With r²SCAN+rVV10, we obtain for the reaction [C2H3O2]* + HfCl4 → Cl* + [C2H3O2]HfCl3* at a full inhibitor layer of acetic acid (bound by AcOH → C2H3O2* + ½ H2; 7.4 per nm²) on bare (110) face of tungsten (slab cell with a surface area of 1.48 nm²) (remark: an unconfirmed saddle) a q_B(reacting W, TS) from Bader charge analysis of 0.36 e, a q_B(reacting O, TS) from Bader charge analysis of -1.25 e, a q_B(reacting Hf, TS) from Bader charge analysis of 2.49 e and a q_B(reacting Cl, TS) from Bader charge analysis of -0.66 e.